First-principles data

Crystal, Space group, Case, Method, Remark, Result
"hydroxylated α-Al2O3(1-102) (4.1 terminal OH/nm², 4.1 bridging OH/nm²)", -, "surface Al atom (bonded to 5 O, and to C of the adsorbate; 1.4 Å below the adsorbate-free surface's top heavy atom) beside reacted AlMe3 (split into C2H6Al (on Al and O) and CH3 (on Al)), areal coverage of 0.82 per square nanometer", r2SCAN on r2SCAN+rVV10 geometries, other products may be lower, "atoms-in-molecules (AIM) charge on Al in the ground state 2.46 e; Al Bader charge (core-hole state, incl. hole charge) 2.76 e"
hydroxylated (001) surface of anatase TiO2 with 4.7 terminal OH groups per nm², -, "Al atom (bonded to 3 C, and to O of the surface) of intact adsorbed AlMe3, areal coverage of 0.78 per square nanometer", r2SCAN on r2SCAN+rVV10 geometries, "the real surface's full reconstruction is left out; at best metastable, as a reacted form is lower", "atoms-in-molecules (AIM) charge on Al in the ground state 2.33 e; Al Bader charge (core-hole state, incl. hole charge) 2.44 e; Bader electrons gained by the adsorbate upon core-hole creation (overestimates the charge transfer) 0.15"
Ti2AlC, "P6_3/mmc, #194", hexagonal MAX phase, r²SCAN, -, Bader net atomic charge on Al with 6 Ti and 6 Al nearest neighbours -0.80 e; net Bader charge of Ti on the site with 3 C nearest neighbors 1.42 e; net Bader charge of C on the site with 6 Ti nearest neighbors -2.04 e
bare AlN(10-10), -, "surface Al atom (bonded to 3 N, and to N of the adsorbate; 0.1 Å above the adsorbate-free surface's top heavy atom; one of 2 alike) beside intact adsorbed Hf(NMe2)4, coverage 0.59 per nm²", r2SCAN on r2SCAN+rVV10 geometries, "partly dissociated, with a bond stretched by over 18%", "atoms-in-molecules (AIM) charge on Al in the ground state 2.40 e; Al Bader charge (core-hole state, incl. hole charge) 2.67 e; max–min spread in initial-state Al 2p3/2 chemical shifts among like atoms 0.11 eV"
interstitially incorporated Al in amorphous GeSe2, -, "net charge +1, mean of per-cell minimum-energy sites", r²SCAN, a learned potential made the glass; the guest binds to a flaw of the glass in some cells, "Bader effective charge of Al, positive for electron loss 2.23 e; net spin moment 0.0 μB"